Calculated properties

compound	case	theory	remark	result
CH3CH2C–TiSi2(131) adsorption system (Strukturbericht C54 substrate, Si/Ti termination, Miller indices in the a < b < c setting)	-	rev-vdW-DF2	-	d(C_ads–Si_surf), shortest 1.84 Å; d(C_ads–Ti_surf), shortest 2.38 Å; intra-adsorbate C–C bond length 1.53 Å; largest C-H bond length inside the adsorbate 1.12 Å
cyclo[CH2CH2CH2CH2CHCH]* on Si-terminated Mo5Si3(110)	-	rev-vdW-DF2	-	d(C_ads–Si_surf), shortest 1.93 Å; length of the longest C-C bond within the adsorbed species 1.54 Å
cyclo[CCHCHCHCH] adsorbed on Mo/Si-terminated tetragonal MoSi2(110)	-	rev-vdW-DF2	-	d(C_ads–Si_surf), shortest 1.90 Å; d(C_ads–Mo_surf), shortest 2.27 Å; length of the longest C-C bond within the adsorbed species 1.45 Å; C-H bond length of the adsorbed species 1.09 Å
chain-C6 adsorbed on Si-terminated IrSi(011) (axes b < a < c)	chain-C6: a chain of bare carbon atoms	rev-vdW-DF2	-	d(C_ads–Si_surf), shortest 1.81 Å; d(C_ads–Ir_surf), shortest 2.03 Å; length of the longest C-C bond within the adsorbed species 1.38 Å
CH3CCH2 adsorbed on Ni/Si-terminated NiSi(111)	-	rev-vdW-DF2	-	d(C_ads–Si_surf), shortest 1.93 Å; largest C-H bond length inside the adsorbate 1.11 Å; length of the longest C-C bond within the adsorbed species 1.55 Å
CCHCHCHCHC adsorbed at the Ru/Si-terminated (110) face of CsCl-type RuSi	-	rev-vdW-DF2	-	d(C_ads–Si_surf), shortest 1.80 Å; d(C_ads–Ru_surf), shortest 2.08 Å; length of the longest C-C bond within the adsorbed species 1.48 Å
COOH adsorbed on Si-terminated NiSi2(111)	-	rev-vdW-DF2	-	d(C_ads–Si_surf), shortest 1.95 Å; largest O-C bond length inside the adsorbate 1.36 Å; O-H bond length of the adsorbed species 0.98 Å
CH3C(O)CHC(CH2)O adsorbed on the Ru(0001) surface precovered with 15.7 × 10^14 Si atoms/cm²	1.59 nm² cell	rev-vdW-DF2	the search may have missed a lower arrangement of the layer	d(C_ads–Si_surf), shortest 2.00 Å; d(O_ads–Si_surf), shortest 1.68 Å; length of the longest C-C bond within the adsorbed species 1.54 Å; largest C-O bond length inside the adsorbate 1.46 Å